Compound & Symmetry & Method & ΔE$_f$ [eV atom⁻¹] \\
\hline
RaBe$_2$Cl$_6$ & No. 2 & r²SCAN+rVV10 & -2.11 \\
K6HgTeSe3 & P63mc & r²SCAN+rVV10 & -1.17 \\